Computed values

r2SCAN+rVV10 run on Ti2Ta3 (space group R-3m, #166) finished: volume = 17.6 Å³/atom
PBEsol run on Ta4GaC4 (space group I4/m) finished: bulk modulus = 200 GPa
r2SCAN run on ZnAlSbTe (space group R3m, #160) finished: shear modulus = 29 GPa, Young's modulus = 73 GPa
r2SCAN+rVV10 run on (101) NaZn2AlTe4 surface (space group I-42m, #121) finished: surface energy = 0.35 J/m2
r2SCAN run on MoTcAlB2 (space group Cmcm, #63) finished: volume = 10.7 Å³/atom
r2SCAN run on In7AlO12 (space group P4_2/nmc, #137) finished: formation energy = -1.98 eV/atom
r2SCAN run on K4LiAlO4 (space group Pbca) finished: density = 2.58 g/cm³, energy above competing phases = 48 meV/atom, cohesive energy = 3.95 eV/atom
r2SCAN run on PbBi4Ta2O11Te (space group P2_1, #4) finished: volume = 16.0 Å³/atom
r2SCAN+rVV10 run on Cs2Cu2TiSe4 (space group P4_2/mcm, #132) finished: bulk modulus = 35 GPa
Boltzmann equation in PET-MAD, on a structure that the potential relaxed and DFT didn't run on Ca2Pt3O8 (space group R-3m), temperature: 300 finished: share of the lattice thermal conductivity that is tunnelling between modes at 300 K by the Boltzmann equation in a learned potential = 1.15 %, share of the heat-carrying phonons' scattering that is by four-phonon collisions at 300 K by the Boltzmann equation in a learned potential = 3.2 %, free path beyond which half of the heat is carried at 300 K by the Boltzmann equation in a learned potential = 103.3 nm, lattice thermal conductivity along a at 300 K by the Boltzmann equation in a learned potential = 26.04 W/(m K), lattice thermal conductivity along b at 300 K by the Boltzmann equation in a learned potential = 26.04 W/(m K), lattice thermal conductivity along c at 300 K by the Boltzmann equation in a learned potential = 13.40 W/(m K)
r2SCAN run on GaS (space group Pnma), carriers: holes, per-atom: 0.1 finished: superconducting temperature with 0.1 holes per atom in r2SCAN = 0.0 K, superconducting temperature by anisotropic theory with 0.1 holes per atom in r2SCAN = 0.0 K, electron-phonon coupling λ with 0.1 holes per atom in r2SCAN = 0.24, logarithmic mean energy of the phonons that couple with 0.1 holes per atom in r2SCAN = 17.0 meV
r2SCAN+rVV10 run on (0001) Pt3Te4 surface (space group P-3m1, #164) finished: surface energy = 0.27 J/m2
strained cells' stresses (r2SCAN+rVV10) run on AgTe (space group Pbca, #61), temperature: 600, bands: hse06, carriers: electrons, doping: 19 finished: longitudinal modulus, as AMSET was given it = 69 GPa
r2SCAN run on Ta2NiAl3 (space group R-3m, #166) finished: formation energy = -0.52 eV/atom
AMSET without the carriers' screening of phonons (r2SCAN's bands fitted to HSE06's, with spin-orbit coupling) run on CsPbSb (space group P63mc), temperature: 600, bands: hse06, carriers: holes, doping: 19 finished: mobility of holes at 600 K by AMSET = 142 cm²/(V s), mobility of holes at 600 K by AMSET along the second-best axis = 153 cm²/(V s), share of polar phonons in the pure crystal's scattering of holes at 600 K = 91 %, rate at which polar phonons scatter holes in the pure crystal at 600 K = 47.7 per ps, mobility with 10¹⁹ holes per cm³ at 600 K by AMSET = 99 cm²/(V s), conductivity with 10¹⁹ holes per cm³ at 600 K by AMSET = 161 S/cm
r2SCAN run on Li7Sr3Mg3O3F13 (space group P4/nmm, #129) finished: volume = 10.9 Å³/atom